Computed values

- monoclinic BaReO3Cl3 in P2_1, no. 4: r2SCAN+rVV10 mean atomic volume 22 Å^3/atom
- tetragonal KAlTe2 in I-42d, no. 122: HSEsol calculated minimum direct energy gap 2.99 eV, calculated E_g^SOC 2.84 eV, D_calc 3.78 g/cm³, decomposition energy ΔE_d (compound minus competing phases) 39 meV atom⁻¹
- trigonal Bi4CdSe7 in P-3m1, no. 164: HSE06 calculated minimum direct energy gap 0.73 eV
- Ta3Co2B5 in C2/m: PBE D_calc 11.90 g/cm³, decomposition energy ΔE_d (compound minus competing phases) 28 meV atom⁻¹, energy of cohesion 7.23 eV per atom, D(E_F) 0.44 per eV per atom
- triclinic Ni2FeCl7 in P1, no. 1: r2SCAN+rVV10 maximum on-site magnetic moment 3.92 μB, saturation magnetization 0.22 T, energy change from FM to the most stable non-FM ordering -14 meV per magnetic atom
- monoclinic Cs2SrThO4 in P2/m, no. 10: r2SCAN net spin moment 0.0 Bohr magnetons per atom
- monoclinic Y3IrI3 in P2_1/m, no. 11: r2SCAN net spin moment 0.0 Bohr magnetons per atom
- cubic LiSnS2 in Fd-3m, no. 227: PBEsol D_calc 4.18 g/cm³, D(E_F) 0.35 per eV per atom
- orthorhombic Pb2PtO6 in Pmn2_1, no. 31: r2SCAN mean atomic volume 14 Å^3/atom
- hexagonal RbSnIO6 in P6_322, no. 182: r2SCAN+rVV10 mean atomic volume 17 Å^3/atom
- orthorhombic Fe2Ni3Pt3 in Pmmm, no. 47: r2SCAN net spin moment 1.3 Bohr magnetons per atom
- hexagonal Hf3Zr2Ge3 in P6_3/mcm, no. 193: r2SCAN heat of formation -0.8 eV per atom
- monoclinic Bi4Se3S3 in P2_1/m, no. 11, gap: HSE06, wavelength: 589, thickness: 500: an independent-particle absorption spectrum (r2SCAN+rVV10, shifted to HSE06's gap) calculated offset of the absorption edge above E_g 0.18 eV, variation of the optical absorption onset with polarisation 0.36 eV, α(589 nm) 7.12 per μm, maximum theoretical power conversion efficiency (PCE) of a solar absorber layer 500 nm thick 24.9 %, refractive index n (λ = 589 nm) 4.93, Δn(589 nm) 0.739
- LiLaC4 in P4/mmm: r2SCAN heat of formation 0.3 eV per atom
- orthorhombic EuPdPt in Cmcm, no. 63: r2SCAN mean atomic volume 19 Å^3/atom
- rhombohedral Rb2Te7 in R-3, no. 148: r2SCAN+rVV10 D_calc 4.96 g/cm³, decomposition energy ΔE_d (compound minus competing phases) 91 meV atom⁻¹, energy of cohesion 2.54 eV per atom
- triclinic MnV2O5 in P-1, no. 2: r2SCAN+U heat of formation -2.4 eV per atom
- orthorhombic LiTaNb in Cmme, no. 67: r2SCAN net spin moment 0.0 Bohr magnetons per atom
- cubic Sc3MnCo4 in Im-3m, no. 229: r2SCAN energy change from FM to the most stable non-FM ordering 77 meV per magnetic atom
- CsCrCl3 in Pm-3m: r2SCAN+U+rVV10 heat of formation -1.8 eV per atom
- rhombohedral Hf3N4 in R-3, no. 148: PBE net spin moment 0.0 Bohr magnetons per atom
- tetragonal Li2MgSiO4 in I-4, no. 82: HSE06 calculated band gap E_g 6.8 eV
- triclinic Na3LiRe4O16 in P1, no. 1: HSE06 calculated band gap E_g 6.1 eV
- cubic Mg3Mn2Zn3 in Pn-3m, no. 224: r2SCAN maximum on-site magnetic moment 3.97 μB, saturation magnetization 0.68 T, magnitude of the spin polarization at the Fermi level 19 %, energy change from FM to the most stable non-FM ordering 48 meV per magnetic atom
- (NH4)2NaVF6 in Fm-3m: r2SCAN mean atomic volume 8 Å^3/atom
- 2H-MoS2 in P6_3/mmc, no. 194: r2SCAN+rVV10 bulk modulus B 58 GPa [experiment: bulk modulus = 53.4 GPa]
- orthorhombic PuSBr in Pmmn, no. 59: r2SCAN+rVV10 heat of formation -2.0 eV per atom
- tetragonal AgHg2InSe4 in I-4, no. 82: HSE06 calculated minimum direct energy gap 0.36 eV
- rhombohedral Cu7S8 in R-3m, no. 166: r2SCAN heat of formation -0.3 eV per atom
- purple gold (AuAl2): the RPA on formation and cohesion (on PBEsol's orbitals) E_f (RPA) -0.45 eV per atom, E_coh (RPA) 3.66 eV per atom [experiment: formation enthalpy = -30.2 kcal/mol, or -0.437 eV/atom (298 K)]
- tetragonal BiCoO4 in I4_1md, no. 109: r2SCAN+U heat of formation -1.0 eV per atom
- monoclinic Ga2O3 in P2_1/m, no. 11: r2SCAN+U heat of formation -2.2 eV per atom [experiment: Ga2O3 (C2/m): formation enthalpy = -1080 kJ/mol (298 K)]